Computed values

Q: What does GGA-PBEsol give for the band of the bend of OH bonded to Si (mixed with the symmetric Si-O stretch of OH bonded to Si; the 3rd highest in wavenumber of 3 such; one mode per cell) at the reacting site after the step Si-O-H* + HfCl4 → Si-O-HfCl3* + HCl (earlier: SiCl4 binds at O-H and loses Cl as HCl, then H2O replaces the grafted group's Cl with OH, releasing HCl (three times)) on hydroxylated α-cristobalite SiO2(101) (single silanols, 4.9 OH/nm²) (cell covering 1.6 square nanometres) (remark: not checked against measurements; the product may have lower forms)?
A: The IIR per cell (E ⊥ surface) is 2.6 km/mol.